crystal; symmetry; method; elastic shear modulus [GPa]; Young's modulus (Y) [GPa]
Cs2ZnTe2; Pccm, no. 49; r2SCAN+rVV10; 5; 13